Calculated properties

Q: What does G0W0@ωB97X-D3(BJ)//ωB97X-D3(BJ) give for gaseous Si(NEt2) (name: (diethylamido)silicon) (remark: not checked against measurements)?
A: The binding energy of occupied level 19 (counted from the highest, with levels of like energy grouped) is 28.0 eV.

Q: What does G0W0@ωB97X-D3(BJ)//ωB97X-D3(BJ) give for gaseous V(NMe2)3 (name: tris(dimethylamido)vanadium) (remark: not checked against measurements)?
A: The binding energy of occupied level 19 (counted from the highest, with levels of like energy grouped) is 15.8 eV, the binding energy of occupied level 20 (counted from the highest, with levels of like energy grouped) is 19.6 eV, the binding energy of occupied level 21 (counted from the highest, with levels of like energy grouped) is 22.5 eV and the binding energy of occupied level 22 (counted from the highest, with levels of like energy grouped) is 26.8 eV.

Task: estimate the G0W0@ωB97X-D3(BJ)//ωB97X-D3(BJ) result for gaseous MoEtCl4 (name: tetrachloro(ethyl)molybdenum) (remark: not checked against measurements).
Answer: binding energy of occupied level 19 (counted from the highest, with levels of like energy grouped) 21.3 eV, binding energy of occupied level 20 (counted from the highest, with levels of like energy grouped) 24.4 eV, binding energy of occupied level 21 (counted from the highest, with levels of like energy grouped) 24.8 eV, binding energy of occupied level 22 (counted from the highest, with levels of like energy grouped) 24.9 eV, binding energy of occupied level 23 (counted from the highest, with levels of like energy grouped) 24.9 eV and binding energy of occupied level 24 (counted from the highest, with levels of like energy grouped) 25.4 eV

Task: estimate the G0W0@ωB97X-D3(BJ)//ωB97X-D3(BJ) result for gaseous WCl5(thf) (name: pentachloro(tetrahydrofuran)tungsten) (remark: not checked against measurements).
Answer: binding energy of occupied level 19 (counted from the highest, with levels of like energy grouped) 14.9 eV, binding energy of occupied level 20 (counted from the highest, with levels of like energy grouped) 15.5 eV, binding energy of occupied level 21 (counted from the highest, with levels of like energy grouped) 16.1 eV, binding energy of occupied level 22 (counted from the highest, with levels of like energy grouped) 16.3 eV, binding energy of occupied level 23 (counted from the highest, with levels of like energy grouped) 18.3 eV and binding energy of occupied level 24 (counted from the highest, with levels of like energy grouped) 18.5 eV

Q: What does G0W0@ωB97X-D3(BJ)//ωB97X-D3(BJ) give for gaseous Zr(NMe2)(OH)3 (name: (dimethylamido)trihydroxozirconium) (remark: not checked against measurements)?
A: The binding energy of occupied level 19 (counted from the highest, with levels of like energy grouped) is 37.1 eV.

Q: What does G0W0@ωB97X-D3(BJ)//ωB97X-D3(BJ) give for gaseous ReI4 (name: rhenium tetraiodide) (remark: not checked against measurements)?
A: The binding energy of occupied level 19 (counted from the highest, with levels of like energy grouped) is 13.0 eV, the binding energy of occupied level 20 (counted from the highest, with levels of like energy grouped) is 21.1 eV and the binding energy of occupied level 21 (counted from the highest, with levels of like energy grouped) is 21.6 eV.

Q: What does G0W0@ωB97X-D3(BJ)//ωB97X-D3(BJ) give for gaseous Ir(iPr-amd)(CO) (name: carbonyl(N,N'-diisopropylacetamidinato)iridium) (remark: not checked against measurements)?
A: The binding energy of occupied level 19 (counted from the highest, with levels of like energy grouped) is 16.5 eV, the binding energy of occupied level 20 (counted from the highest, with levels of like energy grouped) is 17.0 eV, the binding energy of occupied level 21 (counted from the highest, with levels of like energy grouped) is 17.6 eV, the binding energy of occupied level 22 (counted from the highest, with levels of like energy grouped) is 18.2 eV, the binding energy of occupied level 23 (counted from the highest, with levels of like energy grouped) is 19.0 eV and the binding energy of occupied level 24 (counted from the highest, with levels of like energy grouped) is 20.4 eV.

Q: What does G0W0@ωB97X-D3(BJ)//ωB97X-D3(BJ) give for gaseous Ir(C5Me5)(C2H4) (name: (ethylene)(pentamethylcyclopentadienyl)iridium) (remark: not checked against measurements)?
A: The binding energy of occupied level 19 (counted from the highest, with levels of like energy grouped) is 17.1 eV, the binding energy of occupied level 20 (counted from the highest, with levels of like energy grouped) is 18.3 eV, the binding energy of occupied level 21 (counted from the highest, with levels of like energy grouped) is 20.3 eV, the binding energy of occupied level 22 (counted from the highest, with levels of like energy grouped) is 23.0 eV, the binding energy of occupied level 23 (counted from the highest, with levels of like energy grouped) is 24.5 eV and the binding energy of occupied level 24 (counted from the highest, with levels of like energy grouped) is 27.3 eV.

Task: estimate the G0W0@ωB97X-D3(BJ)//ωB97X-D3(BJ) result for gaseous MoO(NMe2)2 (name: bis(dimethylamido)oxomolybdenum) (remark: not checked against measurements).
Answer: binding energy of occupied level 19 (counted from the highest, with levels of like energy grouped) 27.7 eV

Task: estimate the G0W0@ωB97X-D3(BJ)//ωB97X-D3(BJ) result for gaseous Ta(NtBu)(NMe2)3 (name: (tert-butylimido)tris(dimethylamido)tantalum) (remark: not checked against measurements).
Answer: binding energy of occupied level 19 (counted from the highest, with levels of like energy grouped) 22.0 eV, binding energy of occupied level 20 (counted from the highest, with levels of like energy grouped) 22.2 eV, binding energy of occupied level 21 (counted from the highest, with levels of like energy grouped) 22.6 eV, binding energy of occupied level 22 (counted from the highest, with levels of like energy grouped) 26.0 eV and binding energy of occupied level 23 (counted from the highest, with levels of like energy grouped) 26.9 eV

Q: What does G0W0@ωB97X-D3(BJ)//ωB97X-D3(BJ) give for gaseous RhCp(vtms)(CO) (name: carbonyl(cyclopentadienyl)(vinyltrimethylsilane)rhodium) (remark: not checked against measurements)?
A: The binding energy of occupied level 19 (counted from the highest, with levels of like energy grouped) is 15.2 eV, the binding energy of occupied level 20 (counted from the highest, with levels of like energy grouped) is 15.4 eV, the binding energy of occupied level 21 (counted from the highest, with levels of like energy grouped) is 16.0 eV, the binding energy of occupied level 22 (counted from the highest, with levels of like energy grouped) is 17.7 eV, the binding energy of occupied level 23 (counted from the highest, with levels of like energy grouped) is 18.2 eV and the binding energy of occupied level 24 (counted from the highest, with levels of like energy grouped) is 18.4 eV.

Q: What does G0W0@ωB97X-D3(BJ)//ωB97X-D3(BJ) give for gaseous CuCp(py) (name: (cyclopentadienyl)(pyridine)copper) (remark: not checked against measurements)?
A: The binding energy of occupied level 19 (counted from the highest, with levels of like energy grouped) is 18.6 eV, the binding energy of occupied level 20 (counted from the highest, with levels of like energy grouped) is 21.2 eV, the binding energy of occupied level 21 (counted from the highest, with levels of like energy grouped) is 21.4 eV, the binding energy of occupied level 22 (counted from the highest, with levels of like energy grouped) is 25.0 eV, the binding energy of occupied level 23 (counted from the highest, with levels of like energy grouped) is 25.7 eV and the binding energy of occupied level 24 (counted from the highest, with levels of like energy grouped) is 26.0 eV.

Task: estimate the G0W0@ωB97X-D3(BJ)//ωB97X-D3(BJ) result for gaseous Rh(acac)(C2H4) (name: (acetylacetonato)(ethylene)rhodium) (remark: not checked against measurements).
Answer: binding energy of occupied level 19 (counted from the highest, with levels of like energy grouped) 16.2 eV, binding energy of occupied level 20 (counted from the highest, with levels of like energy grouped) 16.6 eV, binding energy of occupied level 21 (counted from the highest, with levels of like energy grouped) 17.6 eV, binding energy of occupied level 22 (counted from the highest, with levels of like energy grouped) 19.1 eV, binding energy of occupied level 23 (counted from the highest, with levels of like energy grouped) 19.3 eV and binding energy of occupied level 24 (counted from the highest, with levels of like energy grouped) 22.6 eV

Q: What does G0W0@ωB97X-D3(BJ)//ωB97X-D3(BJ) give for gaseous Hf(NMe2)3(OiPr) (name: tris(dimethylamido)(isopropoxo)hafnium) (remark: not checked against measurements)?
A: The binding energy of occupied level 19 (counted from the highest, with levels of like energy grouped) is 39.3 eV.

Task: estimate the G0W0@ωB97X-D3(BJ)//ωB97X-D3(BJ) result for gaseous MoO2(NEtMe) (name: (ethylmethylamido)dioxomolybdenum) (remark: not checked against measurements).
Answer: binding energy of occupied level 19 (counted from the highest, with levels of like energy grouped) 22.2 eV, binding energy of occupied level 20 (counted from the highest, with levels of like energy grouped) 24.8 eV, binding energy of occupied level 21 (counted from the highest, with levels of like energy grouped) 26.9 eV, binding energy of occupied level 22 (counted from the highest, with levels of like energy grouped) 27.6 eV and binding energy of occupied level 23 (counted from the highest, with levels of like energy grouped) 28.4 eV

Task: estimate the G0W0@ωB97X-D3(BJ)//ωB97X-D3(BJ) result for gaseous TiCl3(hfac) (name: trichloro(hexafluoroacetylacetonato)titanium) (remark: not checked against measurements).
Answer: binding energy of occupied level 19 (counted from the highest, with levels of like energy grouped) 18.4 eV, binding energy of occupied level 20 (counted from the highest, with levels of like energy grouped) 19.4 eV, binding energy of occupied level 21 (counted from the highest, with levels of like energy grouped) 19.5 eV, binding energy of occupied level 22 (counted from the highest, with levels of like energy grouped) 21.1 eV, binding energy of occupied level 23 (counted from the highest, with levels of like energy grouped) 21.9 eV and binding energy of occupied level 24 (counted from the highest, with levels of like energy grouped) 22.8 eV

Q: What does G0W0@ωB97X-D3(BJ)//ωB97X-D3(BJ) give for gaseous OCH2CF3 (name: 2,2,2-trifluoroethoxyl radical) (remark: not checked against measurements)?
A: The binding energy of occupied level 19 (counted from the highest, with levels of like energy grouped) is 31.9 eV, the binding energy of occupied level 20 (counted from the highest, with levels of like energy grouped) is 33.5 eV, the binding energy of occupied level 21 (counted from the highest, with levels of like energy grouped) is 38.6 eV and the binding energy of occupied level 22 (counted from the highest, with levels of like energy grouped) is 41.4 eV.

Task: estimate the G0W0@ωB97X-D3(BJ)//ωB97X-D3(BJ) result for gaseous Ni(EtCp)H (name: (ethylcyclopentadienyl)hydridonickel) (remark: not checked against measurements).
Answer: binding energy of occupied level 19 (counted from the highest, with levels of like energy grouped) 13.1 eV, binding energy of occupied level 20 (counted from the highest, with levels of like energy grouped) 13.3 eV, binding energy of occupied level 21 (counted from the highest, with levels of like energy grouped) 13.4 eV, binding energy of occupied level 22 (counted from the highest, with levels of like energy grouped) 13.8 eV, binding energy of occupied level 23 (counted from the highest, with levels of like energy grouped) 13.8 eV and binding energy of occupied level 24 (counted from the highest, with levels of like energy grouped) 13.9 eV

Q: What does G0W0@ωB97X-D3(BJ)//ωB97X-D3(BJ) give for gaseous Mo(EtCp)2H2 (name: bis(ethylcyclopentadienyl)dihydridomolybdenum) (remark: not checked against measurements)?
A: The binding energy of occupied level 19 (counted from the highest, with levels of like energy grouped) is 20.2 eV, the binding energy of occupied level 20 (counted from the highest, with levels of like energy grouped) is 22.3 eV, the binding energy of occupied level 21 (counted from the highest, with levels of like energy grouped) is 24.5 eV and the binding energy of occupied level 22 (counted from the highest, with levels of like energy grouped) is 26.8 eV.

Task: estimate the G0W0@ωB97X-D3(BJ)//ωB97X-D3(BJ) result for gaseous Ir(acac)(cod) (name: (acetylacetonato)(1,5-cyclooctadiene)iridium) (remark: not checked against measurements).
Answer: binding energy of occupied level 19 (counted from the highest, with levels of like energy grouped) 14.3 eV, binding energy of occupied level 20 (counted from the highest, with levels of like energy grouped) 14.4 eV, binding energy of occupied level 21 (counted from the highest, with levels of like energy grouped) 15.0 eV, binding energy of occupied level 22 (counted from the highest, with levels of like energy grouped) 15.3 eV, binding energy of occupied level 23 (counted from the highest, with levels of like energy grouped) 16.0 eV and binding energy of occupied level 24 (counted from the highest, with levels of like energy grouped) 16.4 eV